DFT results

With PET-OMAD-S (machine-learned potential), we obtain for Sn4GeSeTe4 (space group R3m) (+1.2% biaxial strain in the (0001) plane) an energy relative to the unstrained cell of 1.235 meV/atom and a mean in-plane stress, positive in tension of 0.572 GPa.